{"compound": "TiHfN₂", "space_group": "P4/mmm, #123", "method": "PBEsol + SOC", "highest phonon energy [meV]": 81}
{"compound": "half-Heusler PtMgSb", "space_group": "F4̄3m, #216", "method": "PBEsol + SOC", "highest phonon energy [meV]": 32}